First-principles data

When WSnS$_{4}$ in P$\bar{6}$m2 ((0001) plane strained biaxially by -1.2%) is calculated with PBE+D3(BJ), the E$_{strained}$ − E$_{unstrained}$ is 4.618 meV per atom and the ⟨σ$_{∥}$⟩ (tension positive) is -3.119 GPa.
We ran MACE-MPA-0 (machine-learned potential) on ZrTi$_{2}$N$_{3}$ in I4/mmm ([100] axis strained uniaxially by -1.5%) and found that its E$_{strained}$ − E$_{unstrained}$ is 2.475 meV per atom and its tension-positive uniaxial stress is -4.988 GPa.
We ran GFN1-xTB (tight binding) on Ga5P2As3 in I-4m2 (-0.5% uniaxial strain along [100]) and found that its E$_{strained}$ − E$_{unstrained}$ is 0.158 meV per atom and its tension-positive uniaxial stress is -0.445 GPa.
We ran PBE+D3 on ZnSiN$_{2}$ in P3m1 (ε$_{biax}$ = +3.6% in the (0001) plane, all other strains zero) and found that its E$_{strained}$ − E$_{unstrained}$ is 33.22 meV per atom and its ⟨σ$_{∥}$⟩ (tension positive) is 13.03 GPa.